Calculated properties

A C atom (in CH3; bonded to 3 H, and to O of the surface) of reacted CH2 (turned into CH3 (with H from the slab, on O)) on a-SiO2 (4.1 OH/nm²) (coverage 0.69 per nm²) was studied in r²SCAN+rVV10 (remark: one small patch, and a learned potential made the glass; the surface is metastable, as it has a lower form; other products may be lower), where its bond length C-H equals 1.09 Å, its bond length C-O (to the surface) equals 1.44 Å and its height above the adsorbate-free surface's top heavy atom equals -0.2 Å. A C atom (in C2H5; bonded to 2 H and C, and to 3 Ru of the surface; one of 2 alike) of the adsorbed product of the step ZnEt* → Zn* + Et* (earlier: ZnEt2 dissociates at its bond to Et) on pristine ruthenium (0001) substrate (coverage 0.99 per nm²) was studied in r²SCAN+rVV10 (remark: the product may have lower forms), where its bond length C-H equals 1.15 Å, its bond length C-C equals 1.54 Å, its shortest bond length C-Ru (to the surface) equals 2.17 Å, its longest bond length C-Ru (to the surface) equals 2.38 Å and its height above the adsorbate-free surface's top heavy atom equals 1.8 Å.